Within PBE+U+D3(BJ)-ATM, Sn3ZnO4 [I4mm] (+1% uniaxial strain along [001]) is found to have a theoretical Eg of 1.31 eV.
A 2D slab of MgI2 (+1.6% uniaxial strain in its plane, at right angles to a shortest lattice vector) was studied in MACE-MPA-0 (machine-learned potential), where its total energy per atom referenced to zero strain equals 1.089 meV per atom and its σ2D (uniaxial, tensile positive) equals 0.417 N/m.